Simulation summary

Formula; Case; Method; Remark; Result
one Ga atom adsorbed on freestanding graphene with an SW defect; adatom at its binding site; r2SCAN+rVV10; this method missed its lab check; distance from the sheet's mid-plane 2.27 Å
single He atom on a pristine freestanding 1H-TaS2 monolayer; at the vdW adsorption minimum; rev-vdW-DF2; -; "distance from the sheet's mid-plane 4.62 Å; Bader charge of He -0.01 e; shortest distance from the guest He to the sheet's S 3.56 Å; largest displacement of an atom of the sheet 0.01 Å; net spin moment 0.00 μB"
isolated yttrium atom on a free-standing hexagonal BN monolayer with a single boron vacancy; adatom at its binding site; r2SCAN+rVV10; this method missed its lab check; distance from the sheet's mid-plane 1.59 Å
single Re atom on freestanding pristine monolayer 1H-WSe2; adatom at its binding site; r2SCAN+rVV10; this method missed its lab check; distance from the sheet's mid-plane 2.49 Å
one Co atom on free-standing graphene with a trivacancy; at the transition state for passing through; r2SCAN+rVV10; -; "distance from the sheet's mid-plane 0.05 Å; Bader charge of Co 0.89 e; Hirshfeld moment of Co 1.38 μB; net spin moment 1 μB; shortest Co-C distance 1.81 Å; deformation energy of the sheet 1.52 eV"
Pt adatom on freestanding h-BN monolayer with one missing hexagonal ring (six atoms); adatom at its binding site; r2SCAN+rVV10; this method missed its lab check; distance from the sheet's mid-plane 0.01 Å
Au adatom on free-standing graphene with a divacancy having 4 edge C atoms substituted by O; adatom at its binding site; r2SCAN+rVV10; this method missed its lab check; distance from the sheet's mid-plane 2.35 Å
one Li atom on suspended single-layer 1H-TaS2 with two vertically aligned S vacancies, one per face; adatom at its binding site; rev-vdW-DF2; the same calculation in r2SCAN+rVV10 missed its lab check; distance from the sheet's mid-plane 2.70 Å